1. short-circuited TiN(111)/Pca2_1-ZrO₂(001)/TiN(111) heterostructure with each electrode terminated by its Ti plane, 8 cation planes thick, rock-salt TiN strained to fit the film, abrupt single-domain model, polarization counted from cubic fluorite, with 1/2 O removed and 1/2 N added for each outermost cation at its top interface: r2SCAN+rVV10 (remark: not checked against measurements; a band edge is near the Fermi level in r2SCAN+rVV10, so carriers may spill into the film; electrons in the film probably pin an interface's barrier; such voltages were far off in lab checks, mostly with the wrong sign) internal bias voltage at zero displacement field (top minus bottom electron barrier height) 0.04 V
2. short-circuited TiN(111)/Pca2_1-Hf₀.₅Zr₀.₅O₂(001)/TiN(111) heterostructure with each electrode terminated by its Ti plane, 8 cation planes thick, ordered alloy, rock-salt TiN strained to fit the film, abrupt single-domain model, polarization counted from cubic fluorite, with 1 O removed for each outermost cation at its top interface: RPBE on r2SCAN+rVV10 geometries (remark: not checked against measurements; a band edge is near the Fermi level in r2SCAN+rVV10, so carriers may spill into the film; electrons in the film probably pin an interface's barrier; such voltages were far off in lab checks, mostly with the wrong sign) internal bias voltage at zero displacement field (top minus bottom electron barrier height) 0.00 V
3. a shorted capacitor of polar (Pca21) Hf0.5Zr0.5O2 (001) on Ti-ended TiN(111) and under W(110), 8 cation planes thick, ordered alloy, rock-salt TiN and bcc W strained to fit the film, abrupt single-domain model, polarization counted from cubic fluorite: LDA on r2SCAN+rVV10 geometries (remark: not checked against measurements; such voltages were far off in lab checks, mostly with the wrong sign) internal bias voltage at zero displacement field (top minus bottom electron barrier height) 0.84 V
4. shorted capacitor of wurtzite Al0.67Sc0.33N (0001) on Pt(111) and under Zr-ended ZrN(111), 8 cation planes thick, ordered alloy with zigzag chains of the rarer cation, fcc Pt and rock-salt ZrN strained to fit the film, abrupt single-domain model: PBEsol on r2SCAN+rVV10 geometries (remark: not checked against measurements; a band edge may be pinned at the Fermi level; such voltages were far off in lab checks, mostly with the wrong sign) internal bias voltage at zero displacement field (top minus bottom electron barrier height) -1.14 V
5. a shorted capacitor of polar (Pca21) Hf0.5Zr0.5O2 (111) between Pt(111) electrodes, 6 cation planes thick, ordered alloy, fcc Pt strained to fit the film, abrupt single-domain model, polarization counted from cubic fluorite, with 1/2 H added for each outermost cation at its top interface: LDA on r2SCAN+rVV10 geometries (remark: not checked against measurements; an electrode reconstructed; such voltages were far off in lab checks, mostly with the wrong sign) internal bias voltage at zero displacement field (top minus bottom electron barrier height) -0.22 V
6. Ru/o-HfO₂/Ru stack in short circuit ((111)-oriented Pca2_1 film, (0001)-oriented metal), 6 cation planes thick, hcp Ru strained to fit the film, abrupt single-domain model, polarization counted from cubic fluorite, with 1 O removed for each outermost cation at its top interface: PBEsol on r2SCAN+rVV10 geometries (remark: not checked against measurements; such voltages were far off in lab checks, mostly with the wrong sign) internal bias voltage at zero displacement field (top minus bottom electron barrier height) -0.34 V
7. w-Al₀.₆₇Sc₀.₃₃N(0001) capacitor (Pt(111) electrodes, shorted, V = 0), 8 cation planes thick, ordered alloy with zigzag chains of the rarer cation, fcc Pt strained to fit the film, abrupt single-domain model, with Ta in place of the metal of the electrode's first plane at its top interface: RPBE on r2SCAN+rVV10 geometries (remark: not checked against measurements; an electrode reconstructed; such voltages were far off in lab checks, mostly with the wrong sign) internal bias voltage at zero displacement field (top minus bottom electron barrier height) -0.66 V
8. W/o-ZrO₂/W stack in short circuit ((001)-oriented Pca2_1 film, (110)-oriented metal), 8 cation planes thick, bcc W strained to fit the film, abrupt single-domain model, polarization counted from cubic fluorite, with 1/2 N added for each outermost cation at its top interface: RPBE on r2SCAN+rVV10 geometries (remark: not checked against measurements; such voltages were far off in lab checks, mostly with the wrong sign) internal bias voltage at zero displacement field (top minus bottom electron barrier height) -0.21 V
9. a shorted capacitor of wurtzite Al0.67Sc0.33N (0001) between Mo(110) electrodes, 8 cation planes thick, ordered alloy with zigzag chains of the rarer cation, bcc Mo strained to fit the film, abrupt single-domain model, with Hf in place of all the outermost cations at its top interface: LDA on r2SCAN+rVV10 geometries (remark: not checked against measurements; such voltages were far off in lab checks, mostly with the wrong sign) internal bias voltage at zero displacement field (top minus bottom electron barrier height) -0.15 V
10. W/o-Hf₀.₅Zr₀.₅O₂/W stack in short circuit ((001)-oriented Pca2_1 film, (110)-oriented metal), 8 cation planes thick, ordered alloy, bcc W strained to fit the film, abrupt single-domain model, polarization counted from cubic fluorite, with Al in place of all the outermost cations and 1/2 O removed for each outermost cation at its top interface: TASK on r2SCAN+rVV10 geometries (remark: not checked against measurements; such voltages were far off in lab checks, mostly with the wrong sign) internal bias voltage at zero displacement field (top minus bottom electron barrier height) 0.26 V
11. shorted capacitor of polar (Pca21) Hf0.5Zr0.5O2 (001) on Ti-ended TiN(111) and under Ta-ended TaN(111), 8 cation planes thick, ordered alloy, rock-salt TiN and rock-salt TaN strained to fit the film, abrupt single-domain model, polarization counted from cubic fluorite: RPBE on r2SCAN+rVV10 geometries (remark: not checked against measurements; an electrode reconstructed; such voltages were far off in lab checks, mostly with the wrong sign) internal bias voltage at zero displacement field (top minus bottom electron barrier height) 0.66 V
12. shorted capacitor of wurtzite Al0.67Sc0.33N (0001) on Al(111) and under Ru(0001), 8 cation planes thick, ordered alloy with zigzag chains of the rarer cation, fcc Al and hcp Ru strained to fit the film, abrupt single-domain model: TASK on r2SCAN+rVV10 geometries (remark: not checked against measurements; an electrode reconstructed; such voltages were far off in lab checks, mostly with the wrong sign) internal bias voltage at zero displacement field (top minus bottom electron barrier height) 0.54 V